Relaxed structures from a DFT study of CoCp(CO)2 adsorbed on bare TiN(111), ending in Ti

They can include metastable forms and reference structures, such as a clean host or a free molecule. Learned potentials proposed many of the starting structures, and made any amorphous part.

A slab (C7CoH5N36O14Ti48, net moment 1.3 μB), relaxed in r2SCAN+rVV10 with the first 48 atoms held:
111
Lattice="10.3475 0 0 -5.1737 8.9612 0 0 0 29" pbc="T T F"
O 1.725 0 5
O 6.898 0 5
O -0.862 1.494 5
O 4.311 1.494 5
O 1.725 2.987 5
O 6.898 2.987 5
O -0.862 4.481 5
O 4.311 4.481 5
O -3.449 5.974 5
O 1.725 5.974 5
O -0.862 7.468 5
O 4.311 7.468 5
Ti 3.449 0 5.95
Ti 8.623 0 5.95
Ti 0.862 1.494 5.95
Ti 6.036 1.494 5.95
Ti -1.725 2.987 5.95
Ti 3.449 2.987 5.95
Ti 0.862 4.481 5.95
Ti 6.036 4.481 5.95
Ti -1.725 5.974 5.95
Ti 3.449 5.974 5.95
Ti -4.311 7.468 5.95
Ti 0.862 7.468 5.95
N 0 0 7.17
N 5.174 0 7.17
N 2.587 1.494 7.17
N 7.761 1.494 7.17
N 0 2.987 7.17
N 5.174 2.987 7.17
N -2.587 4.481 7.17
N 2.587 4.481 7.17
N 0 5.974 7.17
N 5.174 5.974 7.17
N -2.587 7.468 7.17
N 2.587 7.468 7.17
Ti 1.725 0 8.389
Ti 6.898 0 8.389
Ti -0.862 1.494 8.389
Ti 4.311 1.494 8.389
Ti 1.725 2.987 8.389
Ti 6.898 2.987 8.389
Ti -0.862 4.481 8.389
Ti 4.311 4.481 8.389
Ti -3.449 5.974 8.389
Ti 1.725 5.974 8.389
Ti -0.862 7.468 8.389
Ti 4.311 7.468 8.389
N 8.631 0.014 9.625
N 0.875 1.501 9.624
N 6.04 1.498 9.627
N -1.726 3.002 9.625
N 3.46 2.985 9.635
N 0.869 4.486 9.623
N 6.025 4.477 9.631
N -1.738 5.974 9.628
N 3.45 5.983 9.629
N -4.311 7.471 9.631
N 0.871 7.47 9.626
N -1.723 8.948 9.631
Ti 0.042 0.018 10.838
Ti 2.608 1.486 10.842
Ti 0.004 2.983 10.824
Ti 2.606 4.493 10.837
Ti -0.014 5.99 10.812
Ti 2.597 7.491 10.843
Ti 5.197 0.002 10.856
Ti 7.765 1.526 10.852
Ti 5.179 2.959 10.883
Ti 7.738 4.474 10.859
Ti 5.172 5.982 10.862
Ti -2.615 7.449 10.884
N -0.83 1.55 12.049
N 1.753 2.993 12.049
N -0.861 4.493 12.023
N 1.722 0.019 12.107
N 4.338 1.471 12.098
N 6.91 2.983 12.103
N 4.321 4.473 12.079
N 1.73 5.975 12.078
N 6.866 5.973 12.09
N -0.88 7.457 12.068
N 4.304 7.473 12.068
N 1.714 8.945 12.078
Ti 8.641 0.108 13.136
Ti 6.085 1.458 13.222
Ti 6.046 4.478 13.172
Ti -1.705 5.947 13.232
Ti 5.954 7.497 13.249
Ti -1.706 8.958 13.159
Ti 0.865 1.529 13.252
Ti 3.424 3.011 13.254
Ti -1.675 3.059 13.278
Ti 0.874 4.465 13.286
Ti 0.793 7.372 13.285
Ti 3.453 5.923 13.364
C 2.621 4.45 14.59
O -0.794 4.709 14.65
C -0.078 5.92 14.578
O 1.961 3.238 14.725
C 5.014 8.902 14.922
C 4.428 7.503 15.046
C 7.789 0.177 15.103
C 9.066 0.948 15.063
Co 1.703 6.051 15.216
C 2.92 7.658 15.173
H 0.722 0.143 15.534
H 6.924 0.573 15.636
H 9.194 1.812 15.715
H 4.869 6.854 15.799
H 2.561 7.2 16.199

A slab (C7CoH5N36O14Ti48, net moment 3.7 μB), relaxed in r2SCAN+rVV10 with the first 48 atoms held:
111
Lattice="10.3475 0 0 -5.1737 8.9612 0 0 0 29" pbc="T T F"
O 1.725 0 5
O 6.898 0 5
O -0.862 1.494 5
O 4.311 1.494 5
O 1.725 2.987 5
O 6.898 2.987 5
O -0.862 4.481 5
O 4.311 4.481 5
O -3.449 5.974 5
O 1.725 5.974 5
O -0.862 7.468 5
O 4.311 7.468 5
Ti 3.449 0 5.95
Ti 8.623 0 5.95
Ti 0.862 1.494 5.95
Ti 6.036 1.494 5.95
Ti -1.725 2.987 5.95
Ti 3.449 2.987 5.95
Ti 0.862 4.481 5.95
Ti 6.036 4.481 5.95
Ti -1.725 5.974 5.95
Ti 3.449 5.974 5.95
Ti -4.311 7.468 5.95
Ti 0.862 7.468 5.95
N 0 0 7.17
N 5.174 0 7.17
N 2.587 1.494 7.17
N 7.761 1.494 7.17
N 0 2.987 7.17
N 5.174 2.987 7.17
N -2.587 4.481 7.17
N 2.587 4.481 7.17
N 0 5.974 7.17
N 5.174 5.974 7.17
N -2.587 7.468 7.17
N 2.587 7.468 7.17
Ti 1.725 0 8.389
Ti 6.898 0 8.389
Ti -0.862 1.494 8.389
Ti 4.311 1.494 8.389
Ti 1.725 2.987 8.389
Ti 6.898 2.987 8.389
Ti -0.862 4.481 8.389
Ti 4.311 4.481 8.389
Ti -3.449 5.974 8.389
Ti 1.725 5.974 8.389
Ti -0.862 7.468 8.389
Ti 4.311 7.468 8.389
N 8.619 0.012 9.624
N 0.874 1.497 9.621
N 6.025 1.502 9.636
N 3.448 3 9.639
N 8.623 2.983 9.63
N 0.876 4.493 9.629
N 6.032 4.475 9.635
N -1.717 5.959 9.628
N 3.456 5.989 9.632
N -4.306 7.458 9.624
N 0.859 7.475 9.624
N -1.727 8.959 9.63
Ti 0.022 0.005 10.81
Ti 2.606 1.502 10.848
Ti 0.012 3.003 10.814
Ti -2.582 7.437 10.848
Ti 7.733 1.503 10.865
Ti 5.148 2.985 10.898
Ti 2.617 4.526 10.88
Ti 7.751 4.45 10.87
Ti 0.008 5.979 10.866
Ti 5.187 5.963 10.866
Ti 2.576 7.492 10.858
Ti -0.002 8.957 10.866
N 1.716 2.994 12.023
N 4.329 7.487 12.02
N -3.439 8.943 12.048
N 6.87 0.017 12.092
N -0.851 1.491 12.056
N 4.292 1.509 12.119
N 6.899 2.987 12.116
N -0.846 4.476 12.077
N 4.295 4.488 12.129
N -3.434 5.953 12.084
N 1.745 5.996 12.092
N -0.864 7.464 12.079
Ti 6.017 1.507 13.202
Ti 0.865 4.442 13.249
Ti 6.036 4.483 13.196
Ti -1.728 5.98 13.189
Ti -4.325 7.499 13.236
Ti 0.86 7.457 13.188
Ti -1.737 8.949 13.185
Ti 3.439 8.959 13.219
Ti 0.814 1.387 13.317
Ti -1.608 2.97 13.28
Ti 3.309 2.996 13.295
Ti 3.492 6.075 13.259
C 0.097 2.947 14.531
C 5.116 8.922 14.548
O 1.492 3.013 14.641
O 4.502 7.682 14.647
Co -0.833 1.494 15.375
H 7.135 2.818 16.293
H 7.204 0.115 16.383
C 8.006 0.786 16.649
C 7.973 2.207 16.594
C -1.109 2.687 17.049
C 9.293 0.402 17.129
H -0.812 3.723 17.085
H 4.466 8.348 17.235
C -0.295 1.574 17.395
H 0.72 1.611 17.756

A slab (C7CoH5N36O14Ti48), relaxed in rev-vdW-DF2 with the first 48 atoms held:
111
Lattice="10.362 0 0 -5.181 8.9737 0 0 0 29.0406" pbc="T T F"
O 1.727 0 5.007
O 6.908 0 5.007
O -0.863 1.496 5.007
O 4.317 1.496 5.007
O 1.727 2.991 5.007
O 6.908 2.991 5.007
O -0.863 4.487 5.007
O 4.317 4.487 5.007
O -3.454 5.982 5.007
O 1.727 5.982 5.007
O -0.863 7.479 5.007
O 4.317 7.479 5.007
Ti 3.454 0 5.958
Ti 8.635 0 5.958
Ti 0.863 1.496 5.958
Ti 6.045 1.496 5.958
Ti -1.727 2.991 5.958
Ti 3.454 2.991 5.958
Ti 0.863 4.487 5.958
Ti 6.045 4.487 5.958
Ti -1.727 5.982 5.958
Ti 3.454 5.982 5.958
Ti -4.317 7.479 5.958
Ti 0.863 7.479 5.958
N 0 0 7.18
N 5.181 0 7.18
N 2.591 1.496 7.18
N 7.772 1.496 7.18
N 0 2.991 7.18
N 5.181 2.991 7.18
N -2.591 4.487 7.18
N 2.591 4.487 7.18
N 0 5.982 7.18
N 5.181 5.982 7.18
N -2.591 7.479 7.18
N 2.591 7.479 7.18
Ti 1.727 0 8.401
Ti 6.908 0 8.401
Ti -0.863 1.496 8.401
Ti 4.317 1.496 8.401
Ti 1.727 2.991 8.401
Ti 6.908 2.991 8.401
Ti -0.863 4.487 8.401
Ti 4.317 4.487 8.401
Ti -3.454 5.982 8.401
Ti 1.727 5.982 8.401
Ti -0.863 7.479 8.401
Ti 4.317 7.479 8.401
N 8.639 0.014 9.643
N 0.875 1.501 9.639
N 6.05 1.499 9.642
N -1.73 3.004 9.642
N 3.466 2.986 9.647
N 0.868 4.491 9.639
N 6.033 4.485 9.644
N -1.743 5.983 9.643
N 3.453 5.992 9.643
N -4.32 7.482 9.644
N 0.871 7.481 9.642
N -1.726 8.962 9.644
Ti 0.003 2.985 10.84
Ti 2.605 4.492 10.844
Ti -0.015 5.995 10.829
Ti 0.026 0.02 10.862
Ti 5.195 0.006 10.868
Ti 2.612 1.488 10.865
Ti 7.78 1.522 10.881
Ti 5.191 2.967 10.893
Ti 7.747 4.484 10.877
Ti 5.18 5.986 10.877
Ti -2.624 7.465 10.892
Ti 2.592 7.502 10.868
N 1.725 0.017 12.131
N -0.842 1.544 12.086
N 4.337 1.48 12.129
N 1.748 2.99 12.082
N 6.919 2.99 12.137
N -0.864 4.492 12.053
N 4.324 4.49 12.098
N 1.731 5.983 12.086
N 6.878 5.984 12.121
N -0.876 7.473 12.08
N 4.316 7.482 12.08
N 1.711 8.962 12.114
Ti 8.649 0.059 13.18
Ti 0.848 1.506 13.247
Ti 6.075 1.471 13.225
Ti 6.046 4.489 13.191
Ti -1.692 5.962 13.229
Ti -1.707 8.961 13.177
Ti 3.43 3.034 13.254
Ti -1.685 3.054 13.284
Ti 0.873 4.473 13.286
Ti 3.455 5.951 13.345
Ti 0.806 7.379 13.296
Ti 5.968 7.51 13.255
C 2.64 4.494 14.615
C -0.077 5.951 14.629
O -0.822 4.768 14.708
O 2.024 3.281 14.799
C 5.027 8.904 14.962
C 9.08 0.913 15.147
C 4.444 7.5 15.077
C 7.833 0.147 15.223
Co 1.701 6.038 15.167
C 2.938 7.661 15.194
H 0.755 0.139 15.547
H 6.918 0.541 15.684
H 9.214 1.843 15.714
H 4.892 6.824 15.814
H 2.49 7.137 16.172

A slab (C7CoH5N36O14Ti48, net moment 1 μB), relaxed in vdW-DF2 with the first 48 atoms held:
111
Lattice="10.6041 0 0 -5.3021 9.1834 0 0 0 29.7192" pbc="T T F"
O 1.768 0 5.124
O 7.069 0 5.124
O -0.883 1.531 5.124
O 4.418 1.531 5.124
O 1.768 3.061 5.124
O 7.069 3.061 5.124
O -0.883 4.592 5.124
O 4.418 4.592 5.124
O -3.535 6.122 5.124
O 1.768 6.122 5.124
O -0.883 7.653 5.124
O 4.418 7.653 5.124
Ti 3.534 0 6.098
Ti 8.837 0 6.098
Ti 0.883 1.531 6.098
Ti 6.186 1.531 6.098
Ti -1.768 3.061 6.098
Ti 3.534 3.061 6.098
Ti 0.883 4.592 6.098
Ti 6.186 4.592 6.098
Ti -1.768 6.122 6.098
Ti 3.534 6.122 6.098
Ti -4.418 7.653 6.098
Ti 0.883 7.653 6.098
N 0 0 7.348
N 5.302 0 7.348
N 2.651 1.531 7.348
N 7.953 1.531 7.348
N 0 3.061 7.348
N 5.302 3.061 7.348
N -2.651 4.592 7.348
N 2.651 4.592 7.348
N 0 6.122 7.348
N 5.302 6.122 7.348
N -2.651 7.653 7.348
N 2.651 7.653 7.348
Ti 1.768 0 8.597
Ti 7.069 0 8.597
Ti -0.883 1.531 8.597
Ti 4.418 1.531 8.597
Ti 1.768 3.061 8.597
Ti 7.069 3.061 8.597
Ti -0.883 4.592 8.597
Ti 4.418 4.592 8.597
Ti -3.535 6.122 8.597
Ti 1.768 6.122 8.597
Ti -0.883 7.653 8.597
Ti 4.418 7.653 8.597
N 8.839 0.012 9.877
N 0.89 1.529 9.866
N 6.195 1.527 9.871
N 3.54 3.054 9.859
N 8.835 3.058 9.87
N 0.879 4.59 9.856
N 6.171 4.591 9.857
N -1.778 6.122 9.855
N 3.526 6.137 9.859
N -4.421 7.662 9.861
N 0.889 7.663 9.876
N -1.757 9.178 9.871
Ti 2.683 1.528 11.128
Ti -0.006 3.042 11.095
Ti 5.303 3.038 11.121
Ti 2.651 4.585 11.071
Ti 7.924 4.587 11.106
Ti -0.009 6.127 11.064
Ti 5.29 6.148 11.108
Ti -2.657 7.647 11.117
Ti 5.296 9.181 11.141
Ti 5.297 0.003 11.16
Ti 7.965 1.539 11.172
Ti 2.65 7.703 11.164
N -0.878 4.609 12.327
N 4.425 4.584 12.337
N 1.762 6.125 12.339
N -0.879 1.549 12.427
N 4.425 1.524 12.422
N 1.796 3.082 12.355
N 7.087 3.06 12.407
N 7.049 6.114 12.383
N -0.916 7.657 12.381
N 4.391 7.663 12.392
N -3.547 9.174 12.377
N 7.081 0 12.472
Ti 6.187 1.543 13.518
Ti 0.931 1.56 13.519
Ti 6.186 4.577 13.473
Ti 3.498 6.042 13.539
Ti -1.725 6.112 13.531
Ti 6.168 7.597 13.54
Ti 3.442 0.028 13.576
Ti 8.94 0.025 13.597
Ti 3.536 3.132 13.562
Ti -1.721 3.167 13.581
Ti 0.9 4.585 13.593
Ti 0.808 7.561 13.604
C 2.789 4.696 14.944
C -0.071 6.132 14.941
O -0.788 4.928 15.065
O 2.222 3.483 15.192
C 1.882 0.527 15.428
C 0.358 0.628 15.533
Co 1.742 6.205 15.483
C -3.098 8.245 15.542
C 5.166 8.426 15.703
C -4.331 7.531 15.821
H 2.443 1.229 16.037
H -2.161 7.908 15.976
H 4.19 8.191 16.111
H -0.046 1.397 16.186
H 6.217 6.527 16.214
